K2B10O14(OH)4·H2O [P-1, No. 2] by r²SCAN with spin–orbit coupling -> VB spin splitting 0.00 meV, valence-band linear Rashba/Dresselhaus spin-splitting coefficient 0.00 eV Å, SOC-induced conduction-band spin splitting 0.00 meV, conduction-band spin-splitting constant α 0.00 eV Å
β-TlNO3 by r²SCAN with spin–orbit coupling -> VB spin splitting 1 meV, SOC-induced conduction-band spin splitting 22 meV, conduction-band spin-splitting constant α 0.21 eV Å